[PBEsol] K₂H₄PN (Pm) (remark: doubtful: it includes the strain energy of another functional's geometry): ΔH_mix relative to KH₂N (P21/m) and KH₂P (P21/m) = 11.38 meV/atom